Calculated properties

r2SCAN gives a rhodium atom occupying a lithium lattice site in ferroelectric LiNbO₃ [R3c] (1 out of 14) a net magnetic moment of the simulation cell (spin only) of 2 μB and a largest local magnetic moment (spin contribution) of 1.538 μB.

r2SCAN gives NiPd₂Zn₃ [P4/mmm] a DOS within ~0.4 eV of EF of 0.284 states/eV per atom.

PBEsol gives a (110)-oriented Pt₂Ni₈Ga surface [C2/m] (d_slab = 3.5 Å) a magnetic moment of 0.50 μB per atom.

LDA gives a (010)-oriented AgCuAu₂Sn₂ surface [Cmme] (d_slab = 13.3 Å) (remark: doubtful: it includes the strain energy of another functional's geometry) a surface energy γ of 1.03 J/m^2.

DD-PBE0 predicts that Li₆TaNbO₈ [Pm] has a calculated band gap Eg of 8.32 eV.

PET-OMat-S (machine-learned potential) predicts that Rh₅Sn [C2/m] has a ΔHf of -0.14 eV/atom.

r2SCAN gives Y₄PdCu₂Zn [R3̄m] a cell parameter a of 4.945 Å, a cell length c of 24.25 Å, a ρ of 6.348 g/cm3, a mean nearest-neighbor separation of 2.992 Å and a shortest interatomic contact of 2.968 Å.

r2SCAN gives a copper atom occupying an iron lattice site in AgFe₂GaTe₄ [I4̄2m] (1 out of 8) (remark: doubtful: the moment doesn't fit the electron count, so bands are partly filled on this k-mesh) a net magnetic moment of the simulation cell (spin only) of 4.076 μB and a largest local magnetic moment (spin contribution) of 3.406 μB.

PET-OMat-S (machine-learned potential) gives a (112̄0)-oriented Pd₃Ni₄ surface [R3m] (d_slab = 3.9 Å) a surface energy γ of 1.78 J/m^2.

rSCAN predicts that Mg₂ScCu [P4mm] has a DOS within ~0.4 eV of EF of 0.551 states/eV per atom.

PBEsol+D3(BJ) predicts that an indium atom occupying a magnesium lattice site in BaMgGa [P4/nmm] (1 out of 8) (remark: doubtful: it includes the strain energy of another functional's geometry) has a substitutional energy of -0.67 eV.

vdW-DF3-opt1 gives a lead atom occupying a calcium lattice site in CaYSc₂Se₄ [P2/m] (1 out of 4) a DOS within ~0.4 eV of EF of 0.564 states/eV per atom.

LDA gives a neutral arsenic antisite on the antimony site in LaYAsSb [R3m] (supercell size: 28 atoms, reference: pure elements) (remark: doubtful: it includes the strain energy of another functional's geometry) a formation energy E_f of -0.29 eV.

rev-vdW-DF2 gives a neutral germanium antisite on the aluminum site (4-fold site) in LaAgAl₄Ge₂ [R3̄m] (cell size N_atoms = 32) a DOS within ~0.4 eV of EF of 0.307 states/eV per atom.

r2SCAN+SOC predicts that a neutral S vacancy in Sc4SeS2 [R-3m] (28-atom cell, from the pure elements) has a formation energy E_f of 4.80 eV.

WC predicts that the (11-20) surface of W2MoCrN4 [P-6m2] (7.0 Å film) has a DOS within ~0.2 eV of EF of 0.571 states/eV per atom.

r2SCAN predicts that Lu₆In₂S₇O₅ [P1] has a mean nearest-neighbour (NN) distance of sulfur for a coordination number of 4 of 2.687 Å.

r2SCAN gives a neutral boron interstitial defect in Pt₅Sn [C2/m] (cell size N_atoms = 36) a DOS within ~0.4 eV of EF of 0.657 states/eV per atom.

HSE06+D3(BJ) gives an arsenic atom occupying a sulfur lattice site (next to 2 Hf and 1 Sn) in HfSnS₄ [C2/m] (1 out of 24) a calculated largest spacing between adjacent energy levels near the Fermi level of 0.506 eV, a calculated gap between the highest occupied and lowest unoccupied levels of 0.506 eV, a net magnetic moment of the simulation cell (spin only) of 1 μB and a largest local magnetic moment (spin contribution) of 0.437 μB.

r2SCAN predicts that Sc substituting for Cu in Cu2ZnSnSe4 [I-42m] (1 in 10) has a cell parameter a of 5.748 Å, a cell length c of 11.52 Å, a ⟨d⟩ from the doped site to its 4 NNs of 2.582 Å and a relative change in volume per atom of 2.950 %.

r2SCAN gives Ga substituting for Ni (site 3 of 3) in Pt2PdNi3 [C2] (1 in 18) a DOS within ~0.4 eV of EF of 0.915 states/eV per atom, a DOS spin polarization near EF of -57.40 %, a net magnetic moment of the simulation cell (spin only) of 19.57 μB and a largest local magnetic moment (spin contribution) of 1.001 μB.

PBEsol predicts that In₅NP₃As [R3m] has a shear modulus (VRH average) of 29.01 GPa, a Hill-averaged Young's modulus of 76.35 GPa, a c11 of 110.1 GPa, a c12 of 49.59 GPa, a c13 of 42.89 GPa and a c33 of 133.1 GPa.

PBEsol gives a neutral vacancy on the silicon sublattice in PtGaSi [P4/nmm] (cell size N_atoms = 24) a DOS within ~0.4 eV of EF of 0.395 states/eV per atom.

PBEsol+DMFT gives a (101̄1)-oriented MnNiSe₃ surface [R3̄] (d_slab = 10.1 Å) a largest paramagnetic-state d-shell local moment at long times of 3.048 μB and a max. instantaneous d moment of 3.341 μB.